r2SCAN predicts that Ru2 Sc7 Te2 in Imm2 has a volume per atom of 22.0 A^3/atom.

B3LYP predicts that Bi8 Lu7 O32 Zr1 in I222 has a volume per atom of 12.9 A^3/atom.

r2SCAN predicts that B1 K1 N2 Na2 in I4/mmm has a volume per atom of 15.1 A^3/atom.

r2SCAN gives Ba8 Bi15 Nb1 O48 in P312 a volume per atom of 17.4 A^3/atom.

r2SCAN predicts that As1 Co1 H1 Nd1 in P4/nmm has a volume per atom of 15.2 A^3/atom.

r2SCANh predicts that Ga24 Ge5 O48 Sn1 in P2/m has a volume per atom of 10.9 A^3/atom.

r2SCAN gives N2 Nb1 Y1 in P6₃/mmc a volume per atom of 12.2 A^3/atom.

r2SCAN gives Al9 Mn3 Sr1 in C2/m a volume per atom of 16.6 A^3/atom.

r2SCAN+rVV10 predicts that S2 Sc4 Sn1 in I4₁/amd has a volume per atom of 21.1 A^3/atom.

r2SCAN+rVV10 gives Cd2 Mg1 S3 in Cmc2₁ a volume per atom of 24.1 A^3/atom.

revTPSS predicts that CuAl2-type iron digermanide has a volume per atom of 13.7 A^3/atom.

HSE06+D3 predicts that Au3 Bi4 Nd3 in I4̄3d has a volume per atom of 25.3 A^3/atom.